First-principles data

crystal, symmetry, system, method, remark, surface energy [J/m²]
CsPdGa2, R-3m, (0001) facet, r2SCAN+rVV10, -, 0.44
Cu2Te, P-3m1, (0001) facet, LDA, -, 0.15
NaScSi2O6, C2/c, (22-1) facet, r2SCAN, -, 1.21
Zn2Sn3Ta2O13, P-1, (001) facet, r2SCAN, -, 1.07
chalcopyrite AgInTe2, -, (110) facet, r2SCAN+rVV10, -, 0.39
LaBiOS2, C2/m, (100) surface, r2SCAN+D4, -, 0.16
MgGa2Te4, I-4, (110) surface, r2SCAN+rVV10, may be polar, 0.57
Na3VO4, P-1, (012) facet, r2SCAN, -, 0.43
LaNi2B2C, I4/mmm, "(112) surface, no spin", r2SCAN, -, 1.31
CaMgCu2P2, P-3m1, (10-13) facet, r2SCAN+rVV10, -, 1.13
Al2GeC, P63/mmc, (20-21) facet, r2SCAN, -, 1.12
Ca2Hf3O8, P-1, (122) surface, r2SCAN, -, 1.06
Pb2MgCl6, P-3, (0001) facet, r2SCAN+rVV10, -, 0.15
Ca48HfAl17, P-1, (001) facet, r2SCAN, -, 0.61
Pt2AuAl, Pmma, (001) facet, r2SCAN, -, 1.02
HfNi4Zn, F-43m, "(111) facet, no spin", r2SCAN, -, 2.15